{"formula": "gaseous CoI2", "case": "name: cobalt diiodide", "xc": "ωB97X-D3(BJ)", "Hirshfeld charge on the Co atom [e]": 0.31, "Hirshfeld charge on each I atom [e]": -0.15, "Hirshfeld spin population on the Co atom": 2.65, "Hirshfeld spin population on each I atom": 0.18}
{"formula": "gaseous Co(NO)⁻", "case": "doublet, anion of: nitrosylcobalt", "xc": "ωB97X-D3(BJ)", "Hirshfeld charge on the Co atom [e]": -0.50, "Hirshfeld charge on the nitrosyl ligand [e]": -0.50, "Hirshfeld spin population on the Co atom": 2.61, "Hirshfeld spin population on the nitrosyl ligand": -1.61}
{"formula": "gaseous Co(CO)2(NO)⁺", "case": "doublet, cation of: dicarbonyl(nitrosyl)cobalt", "xc": "ωB97X-D3(BJ)", "Hirshfeld charge on the Co atom [e]": 0.34, "Hirshfeld charge on each carbonyl ligand [e]": 0.21, "Hirshfeld charge on the nitrosyl ligand [e]": 0.23, "Hirshfeld spin population on the Co atom": 1.78, "Hirshfeld spin population on each carbonyl ligand": 0.01, "Hirshfeld spin population on the nitrosyl ligand": -0.79}
{"formula": "gaseous CoBr2⁻", "case": "triplet, anion of: cobalt dibromide", "xc": "ωB97X-D3(BJ)", "Hirshfeld charge on the Co atom [e]": -0.10, "Hirshfeld charge on each Br atom [e]": -0.45, "Hirshfeld spin population on the Co atom": 1.93, "Hirshfeld spin population on each Br atom": 0.03}
{"formula": "gaseous Co(SiH3)(CO)", "case": "name: carbonyl(silyl)cobalt", "xc": "ωB97X-D3(BJ)", "Hirshfeld charge on the Co atom [e]": 0.20, "Hirshfeld charge on the silyl ligand [e]": -0.25, "Hirshfeld charge on the carbonyl ligand [e]": 0.05, "Hirshfeld spin population on the Co atom": 2.07, "Hirshfeld spin population on the silyl ligand": -0.01, "Hirshfeld spin population on the carbonyl ligand": -0.06}
{"formula": "gaseous Co(C2Me2)(CO)(NO)⁻", "case": "doublet, anion of: (2-butyne)(carbonyl)(nitrosyl)cobalt", "xc": "ωB97X-D3(BJ)", "Hirshfeld charge on the Co atom [e]": -0.02, "Hirshfeld charge on the 2-butyne ligand [e]": -0.35, "Hirshfeld charge on the carbonyl ligand [e]": -0.21, "Hirshfeld charge on the nitrosyl ligand [e]": -0.42, "Hirshfeld spin population on the Co atom": 0.96, "Hirshfeld spin population on the 2-butyne ligand": -0.03}
{"formula": "gaseous CoO2", "case": "name: cobalt dioxide", "xc": "ωB97X-D3(BJ)", "remark": "a ground state's spin is unsure", "Hirshfeld charge on the Co atom [e]": 0.61, "least positive Hirshfeld charge on one O atom [e]": -0.32, "most positive Hirshfeld charge on one O atom [e]": -0.30, "Hirshfeld spin population on the Co atom": 2.81, "lowest Hirshfeld spin population on one O atom": -0.76, "highest Hirshfeld spin population on one O atom": 0.95}
{"formula": "gaseous Co(EtCp)H", "case": "name: (ethylcyclopentadienyl)hydridocobalt", "xc": "ωB97X-D3(BJ)", "Hirshfeld charge on the Co atom [e]": 0.25, "Hirshfeld charge on the ethylcyclopentadienyl ligand [e]": -0.07, "Hirshfeld charge on the lone H on the central Co [e]": -0.18, "Hirshfeld spin population on the Co atom": 2.71, "Hirshfeld spin population on the ethylcyclopentadienyl ligand": 0.27, "Hirshfeld spin population on the lone H on the central Co": 0.02}